{"compound": "FePd5Sb", "space_group": "P4/mmm", "system": "-1.5% uniaxial strain along [110]", "method": "PBEsol", "mean transverse strain ε_trans [%]": 0.484}
{"compound": "ScBiTe", "space_group": "P4/nmm", "method": "HSE06", "compression modulus [GPa]": 65}
{"compound": "TiMoMn4", "space_group": "F-43m", "system": "+0.8% biaxial strain in the (001) plane", "method": "r2SCAN", "calculated band gap [eV]": 0.00}
{"compound": "KAsHf2O6", "space_group": "Amm2", "system": "at 6 GPa", "method": "r2SCAN", "lattice parameter a [Å]": 8.057, "unit cell dimension b [Å]": 5.635, "unit-cell edge length c [Å]": 5.839, "D_calc [g/cm³]": 7.103, "mean nearest-neighbour distance [Å]": 2.028}
{"compound": "Ba3RuFe2S9", "space_group": "P-3m1", "method": "PBEsol", "net magnetization [Bohr magnetons per atom]": 0.66}
{"compound": "ZrAl2BaO6", "space_group": "R32", "method": "PBE0-1/3", "calculated band gap [eV]": 6.13}
{"compound": "Ge2S3Te", "system": "sheet", "method": "WC", "remark": "doubtful", "workfunction [eV]": 5.36}
{"compound": "CdAgCsS2", "space_group": "I-4m2", "method": "BLYP", "shear modulus (VRH average) [GPa]": 10.09, "Hill Young's modulus EH [GPa]": 26.25, "elastic stiffness c11 [GPa]": 51.54, "elastic stiffness c12 [GPa]": 9.67, "elastic stiffness c13 [GPa]": 11.41}